Computed values

reaction H₂* + I* -> HI* + H* on molybdenum/silicon-terminated tetragonal MoSi₂(110) by rev-vdW-DF2 -> hydrogen–hydrogen distance in the transition structure (bond being broken) 2.19 angstrom, H–I distance in the transition state, forming bond 1.67 angstrom, magnitude of the TS imaginary frequency with the slab atoms held fixed 15 cm^-1, net Bader charge of the adsorbate at the transition state -0.32 e, ΔZPE‡ (forward) -0.09 eV
dissociation of adsorbed H₂ into 2 adsorbed H atoms on Ru(10-15) at a H precoverage of 14.8 nm⁻², supercell area of 1.35 nm² by rev-vdW-DF2 (remark: the layer has a lower arrangement that the search missed) -> hydrogen–hydrogen distance in the transition structure (bond being broken) 1.16 angstrom, magnitude of the TS imaginary frequency with the slab atoms held fixed 669 cm^-1, net Bader charge of the adsorbate at the transition state -0.10 e, ΔZPE‡ (forward) -0.08 eV
dissociative step H₂* → 2 H* on the Rh(111) slab precovered to 2.5 Me-amd nm⁻², 1.57 nm² cell, Me-amd: N,N'-dimethylacetamidinate by rev-vdW-DF2 -> hydrogen–hydrogen distance in the transition structure (bond being broken) 1.12 angstrom, magnitude of the TS imaginary frequency with the slab atoms held fixed 633 cm^-1, net Bader charge of the adsorbate at the transition state -0.03 e
dissociation of adsorbed H₂ into 2 adsorbed H on Co/Si-terminated CoSi(100) precovered with Cl at 8.5 atoms/nm², supercell area of 1.17 nm² by rev-vdW-DF2 (remark: the surface itself rearranges) -> hydrogen–hydrogen distance in the transition structure (bond being broken) 1.20 angstrom, magnitude of the TS imaginary frequency with the slab atoms held fixed 660 cm^-1, net Bader charge of the adsorbate at the transition state -0.10 e, ΔZPE‡ (forward) -0.08 eV
reaction H2* → 2 H* on Al-terminated γ-TiAl(110) precovered with 10.2 CH3 per nm², supercell area of 1.37 nm² by rev-vdW-DF2 (remark: the layer has a lower arrangement that the search missed; the surface itself rearranges; counts from the reactant's rearranged layer; may include a further rebuilding of the surface) -> hydrogen–hydrogen distance in the transition structure (bond being broken) 1.05 angstrom, magnitude of the TS imaginary frequency with the slab atoms held fixed 1288 cm^-1, net Bader charge of the adsorbate at the transition state -0.65 e, ΔZPE‡ (forward) -0.01 eV